According to r²SCAN, substitutional Si–V_Rh pair diffusion along the Σ3 (112)[1-10] symmetric tilt grain boundary in CsCl-type RhAl (remark: not checked against measurements; the defect's lowest form includes an antisite, and might come apart; a path might leave an antisite behind) has a migration energy barrier in the [1-10] direction of 3.65 eV, a migration energy barrier in the [11-1] direction of 3.90 eV, a lowest-direction migration energy relative to bulk of 0.11 eV and a migration barrier in the easiest direction minus the bulk's, plus the segregation energy of -1.66 eV.